Calculated properties

Compound, Symmetry, Functional, L*, a* value, CIELAB b*, CIELAB chroma C*
Ca₅YS₆, C2/m, DFT-r2SCAN, 36, -2, -10, 11
Pd₄CuZn₃, I4/mmm, DFT-r2SCAN, 80, 3, 4, 5
HfTiCSb, P3̄m1, DFT-r2SCAN, 77, -1, 11, 11
BaGa₂H₂, P3̄m1, DFT-r2SCAN, 69, 1, -3, 3
YPd₂Al₅, Immm, DFT-r2SCAN, 81, -2, -4, 4
Y₆AgAu₅, Cmmm, DFT-r2SCAN, 68, 8, 11, 14
Fe₃Ni, Pm3̄n, DFT-r2SCAN, 82, 1, 1, 1
La₂IrTe, R3m, r2SCAN+rVV10, 69, 0.00, -6, 6
Pd₃In₇, Im3̄m, DFT-r2SCAN, 86, 0.00, -2, 2
NiIrZnSn, F4̄3m, DFT-r2SCAN, 73, 0.00, 5, 5
Pd₂CuZn, P4/mmm, DFT-r2SCAN, 81, 1, 5, 5
Hf₂Ga₃Al₃, Pmmm, DFT-r2SCAN, 76, 5, -2, 5
Ca₂Cu₂As₃, Cmcm, DFT-r2SCAN, 62, -3, -11, 11
Sn₅TeSe₅, C2/m, r2SCAN+rVV10, 80, -4, 0.00, 4
antifluorite dirhodium phosphide, -, DFT-r2SCAN, 76, 3, -6, 7
Fe₂Co₂NiIrAl₂, P4̄m2, DFT-r2SCAN, 79, -2, -3, 4
Y₃ScNi₈, R3m, DFT-r2SCAN, 83, 2, 6, 6
Ba₂Pd₃PtSn₄, P4̄m2, DFT-r2SCAN, 82, -6, 20, 21
CaCuAgSn₂, I4̄m2, DFT-r2SCAN, 71, 1, -8, 8
Sr₂CaPt₄Zn₃, P4̄m2, DFT-r2SCAN, 78, -1, 11, 11
Sr₂Cu₃Ga₅, P4̄m2, DFT-r2SCAN, 83, 0.00, 3, 3
Ba₂LaIn₂Sb₄, C2/m, r2SCAN+rVV10, 70, -2, -5, 5
Mg₂Rh₃Si, Cmmm, DFT-r2SCAN, 77, 0.00, 3, 3
Cr3Si-type triniobium aluminide, -, DFT-r2SCAN, 81, 1, 4, 5
Ca₃AgAu₃, Imm2, DFT-r2SCAN, 82, -2, 10, 11
Sr2Mg3Ag2, C2/m, DFT-r2SCAN, 87, 0.00, 2, 2
ScPd₆Sn, P4/mmm, DFT-r2SCAN, 81, 1, -3, 4
Ca2Ag4Zn3Al, P-4m2, DFT-r2SCAN, 93, -1, 5, 5
Nb₁₁W₅, Pm3̄m, DFT-r2SCAN, 79, 0.00, 1, 1
Ni8SiAs2, C2/m, DFT-r2SCAN, 78, 1, 9, 9
Mo₅As₄, I4/m, DFT-r2SCAN, 75, 3, 0.00, 3
BaCaSi₄, Pbam, DFT-r2SCAN, 73, -3, 5, 6